amorphous SiO₂ with a surface OH concentration of 4.1 per nm², reaction O-H* + O-MoCl4* → (O)2MoCl3* + HCl (later ligand exchange; following O-H* + MoCl5 → O-MoCl4* + HCl; the grafted Mo is bonded to one O and one OH of the surface), periodic surface cell, 1.45 nm²; HSE06-D3(BJ)//r2SCAN+rVV10 with a ωB97M-V cluster correction (remark: r2SCAN+rVV10 missed its lab check on barriers; a higher saddle may lie on the way; one patch of a glass that a learned potential made); activation barrier 0.67 eV; reverse barrier (from the adsorbed products) 0.05 eV; overall barrier (largest rise from any state to a later one, desorption included) 0.84 eV
H-covered Si(111), reaction SiCl4(g) + H* → SiCl3* + HCl(g) (exchange with a surface group; the two bonds swap partners) at a surface Si atom, 1.15 nm² cell; RPBE//r2SCAN+rVV10 (remark: not checked against measurements); activation barrier (from the adsorbed state) 3.09 eV; transition-state energy (relative to the separated reactants) 3.25 eV; reverse barrier (from the adsorbed products) 2.20 eV; overall barrier (largest rise from any state to a later one, desorption included) 3.25 eV